We ran linear response in PBEsol on MS2-LiB (P63/mmc) and found that its electron-phonon coupling constant is 0.48.